DFT results

Calculations on interstitial-type O defect near the boundary of non-crystalline Al2O3 on non-crystalline InGa3Zn2O8 (0.9 Å into the amorphous InGa3Zn2O8 from interface 2, bonded to 1 Al + 1 In + 1 O at charge +2, bonded to 1 Ga + 1 In + 1 Zn at charge -2) with DFT-HSE06 (remark: one site in one model; this method missed its lab check) yield an isotropic 17O hyperfine parameter at the most spin-polarized atom in charge state +1 of -60.4 MHz.
Calculations on an O vacancy with 2 La in place of 2 Hf beside it near the interface of monoclinic HfO2(001) on amorphous SiO2 (0.7 Å from interface 1 in m-HfO2) with DFT-HSE06 (remark: one site in one model; this method missed its lab check) yield an isotropic 17O hyperfine parameter at the most spin-polarized atom in charge state +1 of -47.1 MHz.
With DFT-HSE06, we obtain for defect complex of Al_Ga and F near the interface of amorphous Al2O3 on amorphous InGaZnO4 (0.4 Å deep in a-InGaZnO4, measured from interface 1) (remark: one site in one model; this method missed its lab check) an isotropic 17O hyperfine parameter at the most spin-polarized atom in charge state +2 of -49.4 MHz.
With DFT-HSE06, we obtain for interstitial-type O defect near the boundary of non-crystalline Al2O3 on non-crystalline InGaZn4O7 (d = 2.5 Å from interface 2 into a-InGaZn4O7, bonding: 3 In (q = 0), 3 In (q = -2)) (remark: one site in one model; this method missed its lab check) an isotropic 17O hyperfine parameter at the most spin-polarized atom in charge state -1 of -53.7 MHz.
Calculations on an O vacancy with 2 Al occupying the place of 2 neighboring Hf in the interfacial region of amorphous HfO2 on amorphous In2O3 (1.0 Å deep in a-HfO2, measured from interface 1) with DFT-HSE06 (remark: one site in one model; this method missed its lab check) yield an isotropic 17O hyperfine parameter at the most spin-polarized atom in charge state +1 of -55.4 MHz.
Calculations on In vacancy decorated with 2 H atoms near the amorphous HfO2/amorphous In3GaZn2O8 interface (3.2 Å deep in a-In3GaZn2O8, measured from interface 1) with DFT-HSE06 (remark: one site in one model; this method missed its lab check) yield an isotropic 17O hyperfine parameter at the most spin-polarized atom in charge state +3 of -43.2 MHz.
With DFT-HSE06, we obtain for an O vacancy with added NH near the interface of amorphous Al2O3 on bixbyite In2O3(001) (0.1 Å deep in a-Al2O3, measured from interface 1) (remark: one site in one model; this method missed its lab check) an isotropic 17O hyperfine parameter at the most spin-polarized atom in charge state +1 of -52.7 MHz.
With HSE06+D3(BJ), we obtain for an O dangling bond on an O with a single Hf neighbor near the interface of amorphous HfO2 on single-layer MoS2 (2.0 Å deep in a-HfO2, measured from interface 1) (remark: one site in one model; this method missed its lab check) an isotropic 17O hyperfine parameter at the most spin-polarized atom in charge state 0 of -49.8 MHz.